At the DFT-PBE level, Ba3Au in R-3m shows a net magnetization of 0.0 μ_B/atom.

According to DFT-HSE06, double perovskite Cs2AgAsCl6 in Fm-3m has a heat of formation of -1.3 eV/atom.

According to DFT-r2SCAN, B1 F3 N3 Y3 in P6₃/m has a mass density of 5.04 g/cm3, an energy relative to competing phases of -8 meV per atom and an E_coh per atom of 6.42 eV/atom.

According to Boltzmann equation in PET-MAD, on a structure that the potential relaxed and DFT didn't, O8 Pb2 Pt3 in R3̄m (temperature: 300) has a mean phonon thermal conductivity κ_ph at 300 K from the Peierls-Boltzmann equation with a learned interatomic potential of 7.37 W m-1 K-1, a phonon thermal conductivity in the direction of highest conductivity at 300 K from Boltzmann transport calculations with an ML potential of 9.79 W m-1 K-1, a lattice contribution to the thermal conductivity at 300 K, minimized over direction (Boltzmann equation, ML interatomic potential) of 2.53 W m-1 K-1, a ratio of largest to smallest principal lattice thermal conductivity at 300 K from the phonon Boltzmann equation with a machine-learnt potential of 3.87, a MLIP-BTE average κ_lat at 300 K with no isotope scattering of 7.40 W m-1 K-1 and a mean frequency-normalised phonon linewidth at 300 K from MLIP-based Boltzmann transport of 1.2 %.

According to DFT-r2SCAN, Ga2 Ir1 in Cmcm has a net magnetization of 0.0 μ_B/atom.

At the DFT-HSE06 level, Ca1 H1 P1 Zn1 in P3m1 shows an atomic volume of 16 A^3/atom.

According to HSE06+D3, SbF3 in Imm2 has a heat of formation of -2.3 eV/atom. Experiment gives SbF3 (orthorhombic, Ama2) a formation enthalpy of -915.5 kJ/mol (298 K).

According to r2SCAN+rVV10 with independent particles and HSE06's gap, where absorption reaches 1 per μm, Cs4ZrTe3Se in Pnma (gap: HSE06, wavelength: 589, thickness: 500) has an E(α = 1 μm⁻¹) of 3.11 eV.

According to DFT-r2SCAN, CaBeB2O5 in P21/c has a net magnetization of 0.0 μ_B/atom.

At the r2SCAN+rVV10 level, Ca2SnS4 in Cmmm shows a net magnetization of 0.0 μ_B/atom.

At the DFT-r2SCAN level, TlCrGeS4 in P2/m shows a hole effective mass in the heaviest direction of 1.93 m₀, a VB1–VB2 splitting at the VBM of 0.46 eV, a smallest splitting between the lowest and next conduction bands near the conduction band minimum of 0.43 eV and a minimum splitting between the top two valence bands near the VBM of 0.28 eV.

At the r2SCAN+rVV10 level, K3In5Se8 in P422 shows a net magnetization of 0.0 μ_B/atom.